First-principles data

rVV10 gives the zinc lead iodide ZnPb2I6 (C2/m) a lowest optical-branch frequency at the BZ center (negative for an imaginary mode) of -59.57 1/cm.